Calculated properties

formula  functional  work of interfacial separation [J/m2]  shortest nearest-neighbour distance across the interface [Å]  interface dipole Δ [eV]
cubic K2Se(111) on top of tetragonal KAgO(101)  r2SCAN+rVV10  0.466  2.58  0.440
tetragonal HfO2(001) on top of monoclinic Al2O3(100)  r2SCAN+rVV10  0.457  1.98  -0.383
cubic CdF2(111) on top of hexagonal Si3N4(0001)  r2SCAN+rVV10  2.53  1.64  -0.906
cubic ZnS(100) on top of spinel MgSc2S4(100), fit 2  r2SCAN+rVV10  2.06  2.32  0.135